DFT results

1. bare Au(111) surface, ordered monolayer of the phosphonic acid C6H7O3P (R-PO(OH)2 → RPO3H* + ½ H2, R = phenyl), Γ = 3.92 molecules nm⁻², 2/cell: rev-vdW-DF2 (remark: this kind of calculation missed its lab check; such changes were mostly too negative; without the herringbone reconstruction) change in work function on coating -1.19 eV
2. bare Co(0001) surface, ordered monolayer of the amine C6H7N (R-NH2 → RNH2*, R = phenyl), Γ = 4.76 molecules nm⁻², 2/cell: BEEF-vdW on rev-vdW-DF2 geometries (remark: this kind of calculation missed its lab check; such changes were mostly too negative) change in work function on coating -2.22 eV
3. bare Pt(111), ordered monolayer of the thiol C4H10S (R-SH → RS* + ½ H2, R = butyl), 3.75 molecules per nm², 1 per cell: rev-vdW-DF2 (remark: this kind of calculation missed its lab check; such changes were mostly too negative) change in work function on coating -2.08 eV
4. bare Mo(110) surface, ordered monolayer of the thiol C11H24OS (R-SH → RS* + ½ H2, R = 11-hydroxyundecyl), Γ = 4.77 molecules nm⁻², 1/cell: rev-vdW-DF2 (remark: this kind of calculation missed its lab check; such changes were mostly too negative) change in work function on coating -2.75 eV
5. bare Cu(111) surface, ordered monolayer of the carboxylic acid C13H23F3O2 (R-COOH → RCOO* + ½ H2, R = 12,12,12-trifluorododecyl), Γ = 3.64 molecules nm⁻², 1/cell: r2SCAN+rVV10 on rev-vdW-DF2 geometries (remark: this kind of calculation missed its lab check; such changes were mostly too negative) change in work function on coating -0.22 eV
6. bare Cu2O(111), ordered monolayer of the carboxylic acid C13H23F3O2 (R-COOH → RCOO* + H*, R = 12,12,12-trifluorododecyl, H* on a surface anion), 2.15 molecules per nm², 2 per cell: rev-vdW-DF2 (remark: this kind of calculation missed its lab check; such changes were mostly too negative; a non-stoichiometric surface may be more stable; protons moved, so the layer isn't quite the equation's product; includes a rearrangement of the surface) change in work function on coating (the step in the vacuum level, with no band bending) -0.55 eV
7. bare W(110) surface, ordered monolayer of the alkyne C8H6 (R-C≡CH → RCC* + ½ H2, R = phenyl), Γ = 4.72 molecules nm⁻², 2/cell: optB88-vdW on rev-vdW-DF2 geometries (remark: this kind of calculation missed its lab check; such changes were mostly too negative; noisy by about 0.05 eV) change in work function on coating -1.01 eV
8. pristine TiN(100), ordered monolayer of the amine C12H27N (R-NH2 → RNH2*, R = dodecyl), Γ = 4.48 molecules nm⁻², 2/cell: BEEF-vdW on rev-vdW-DF2 geometries (remark: this kind of calculation missed its lab check; such changes were mostly too negative) change in work function on coating -1.23 eV
9. bare m-HfO2(001) surface, ordered monolayer of the carboxylic acid C9H18O2 (R-COOH → RCOO* + H*, R = octyl, H* on a surface anion), Γ = 3.79 molecules nm⁻², 1/cell: rev-vdW-DF2 (remark: this kind of calculation missed its lab check; such changes were mostly too negative; includes a rearrangement of the surface) change in work function on coating (the step in the vacuum level, with no band bending) -1.94 eV
10. β-Si3N4(0001) terminated with 6.0 OH nm⁻² and 6.0 NH nm⁻², ordered monolayer of the aminosilane C15H35NSi (O-H* + R-SiMe2(NMe2) → O-SiMe2R* + HNMe2, R = undecyl), Γ = 2 molecules nm⁻², 1/cell: r2SCAN+rVV10 on rev-vdW-DF2 geometries (remark: this kind of calculation missed its lab check; such changes were mostly too negative) change in work function on coating (the step in the vacuum level, with no band bending) -1.01 eV
11. (101) face of α-cristobalite (SiO2) bearing 4.9 single silanol groups per square nanometre, ordered monolayer of the aminosilane C10H12F5NSi (O-H* + R-SiMe2(NMe2) → O-SiMe2R* + HNMe2, R = pentafluorophenyl), Γ = 2.45 molecules nm⁻², 2/cell: optB88-vdW on rev-vdW-DF2 geometries (remark: this kind of calculation missed its lab check; such changes were mostly too negative) change in work function on coating (the step in the vacuum level, with no band bending) 0.20 eV
12. H/Si(111) (1 ML, on-top sites), ordered monolayer of the alkyne C14H26 (Si-H* + R-C≡CH → Si-CH=CHR*, R = dodecyl), Γ = 5.21 molecules nm⁻², 2/cell: r2SCAN+rVV10 on rev-vdW-DF2 geometries (remark: this kind of calculation missed its lab check; such changes were mostly too negative) change in work function on coating (the step in the vacuum level, with no band bending) -1.17 eV
13. bare Ru(0001) surface, ordered monolayer of the carboxylic acid C5H10O2 (R-COOH → RCOO* + ½ H2, R = butyl), Γ = 4.54 molecules nm⁻², 2/cell: rev-vdW-DF2 (remark: this kind of calculation missed its lab check; such changes were mostly too negative) change in work function on coating -1.59 eV
14. bare m-WO3(001) surface, ordered monolayer of the sulfonic acid C10H5F17O3S (R-SO3H → RSO3* + H*, R = 1H,1H,2H,2H-perfluorodecyl, H* on a surface anion), Γ = 1.84 molecules nm⁻², 1/cell: BEEF-vdW on rev-vdW-DF2 geometries (remark: this kind of calculation missed its lab check; such changes were mostly too negative; protons moved, so the layer isn't quite the equation's product) change in work function on coating (the step in the vacuum level, with no band bending) -0.66 eV
15. clean TiO2 anatase (101), ordered monolayer of the sulfonic acid C12H26O3S (R-SO3H → RSO3* + H*, R = dodecyl, H* on a surface anion), Γ = 5.17 molecules nm⁻², 2/cell: optB88-vdW on rev-vdW-DF2 geometries (remark: this kind of calculation missed its lab check; such changes were mostly too negative) change in work function on coating (the step in the vacuum level, with no band bending) -0.88 eV
16. bare Ag(111) surface, ordered monolayer of the thiol C12H10S (R-SH → RS* + ½ H2, R = biphenyl-4-yl), Γ = 3.47 molecules nm⁻², 1/cell: BEEF-vdW on rev-vdW-DF2 geometries (remark: this kind of calculation missed its lab check; without the metal adatoms that real thiolates bind; such changes were mostly too negative) change in work function on coating -0.24 eV